amorphous InGaZnO4 of low density (5.24 g/cm³), Ga atom (bonded to 4 O at 1.82 to 1.86 Å), defect-free, quenched sample 6 by HSE06 on r2SCAN geometries (remark: such values missed their lab check; a learned potential made the glass) → C_Q (e²qQ/h) of ⁷¹Ga 12.4 MHz